Calculated properties

Calculations on a free-standing (211) film of 5 cation layers cut from antipolar orthorhombic (Pbca) ZrO2 (indexed on a 10.1 × 5.3 × 5.1 Å cell, with 4 H2O taken up on each face per 91 Å² cell) with r2SCAN+rVV10 (remark: not checked against measurements) yield a diagonal component of the surface stress tensor along the 7.32 Å cell edge (tension positive) of 2.28 N/m, a surface stress component perpendicular to the 7.32 Å axis (positive in tension) of 2.47 N/m and an absolute shear surface stress along the 7.32 Å lattice vector of 0.28 N/m.